Computed values

the reaction Cu(P(CH3)3)(acac)* → Cu(P(CH3)3)* + acac* on Al/Cu-terminated η2-CuAl(001) (axes b < c < a) (acac: acetylacetonate) was studied in rev-vdW-DF2, where its Cu–O distance in the transition state, breaking bond equals 3.00 Å, its imaginary frequency of the transition state (magnitude, rigid slab) equals 34 1/cm, its Bader charge on the adsorbate in the transition state (net) equals -1.12 e and its change in forward activation energy on including zero-point energy equals 0.02 eV.
An In atom (with a share of the trapped electrons; neighbours O at 2.10, 2.13 and 2.16 Å; nearest metal Ga at 2.65 Å; 1.34 Å from the defect) at an O vacancy (charge 0; the missing O was bonded to 1 In and 2 Ga; nearest metals In at 1.3 Å, Ga at 1.8 Å, Ga at 2.4 Å, In at 3.3 Å and Zn at 3.5 Å) in a-InGaZnO (In:Ga:Zn = 2:3:1) was studied in LAK on r²SCAN geometries (remark: such values missed their lab check, which had only other elements; a learned potential made the glass; the sign means little, as η is near 1), where its ¹¹⁵In NQCC (C_Q) equals -296 MHz and its quadrupole asymmetry parameter η equals 0.92.
Within HSE06 on r²SCAN geometries, an O atom (bonded to 1 In and 3 Zn; 2.95 Å from the defect) at interstitial H (charge -1; as H on metal; nearest metals In at 1.8 Å, In at 1.9 Å, Zn at 2.9 Å, Zn at 3.0 Å and Zn at 3.2 Å) in amorphous In-Zn-O with In:Zn = 1:1 (remark: such values missed their lab check; a learned potential made the glass; usually not the lowest form at this charge) is found to have a nuclear quadrupole coupling constant C_Q of ¹⁷O of 1.36 MHz.
Within transition-state theory on r²SCAN+rVV10, Mg_1 on clean AlN(10-10) (remark: this method missed its lab check on barriers) is found to have a surface-diffusion hop rate per path, lowest-barrier direction, 25 °C of 3.8e+09 s⁻¹, a surface-diffusion hop rate per path, lowest-barrier direction, 100 °C of 1.5e+10 s⁻¹, a surface-diffusion hop rate per path, lowest-barrier direction, 250 °C of 7.3e+10 s⁻¹ and a surface-diffusion hop rate per path, lowest-barrier direction, 400 °C of 1.8e+11 s⁻¹.
BaZrO3 perovskite with 2 La on Ba sites and 1 barium vacancy per 8 f.u. (most stable configuration found, stress-free, Pm symmetry, pseudocubic setting (a ≤ b ≤ c)) was studied in LDA (remark: not checked against measurements; includes local shifts around the defects), where its mean Zr polar displacement ⟨ua⟩ equals 0.024 Å, its average polar displacement of Zr along b equals 0.000 Å and its avg. Zr polar shift ∥ c equals 0.026 Å.
Silver at the aluminum position in ScAl in Pm-3m was studied in r2SCAN, where its partial charge on silver from Bader analysis equals -1.38 e, its Ag site moment, m(Ag) equals 0 μB, its relaxation volume ΔV_rel equals 4.1 Å^3, its shortest Ag-Sc interatomic distance equals 2.91 Å and its shortest Ag-Al interatomic distance equals 3.34 Å.
the solution-phase reaction HF + Ge(GeH3)3(OGeH3) → GeF(GeH3)2(OGeH3) + GeH4 (solvent: water) (in pure water, 1 M undissociated molecules, continuum solvation only) was studied in PBE0-D3(BJ)/SMD//B3LYP-D4 (remark: checked against only a few measurements; the continuum hydrates HF too weakly), where its free-energy change ΔG from reactants to products at 25 °C equals -32.4 kJ/mol.
Within harmonic transition-state theory on RPBE//rev-vdW-DF2, SiF4* dissociation to SiF3* + F* at the (111) surface of platinum (remark: the reactant is unbound in this method, so this means little) is found to have a log10(k1/s⁻¹), forward step, T = 200 °C of -4.5, a log10(k1/s⁻¹), forward step, T = 300 °C of -1.7 and a log10(k1/s⁻¹), forward step, T = 400 °C of 0.3.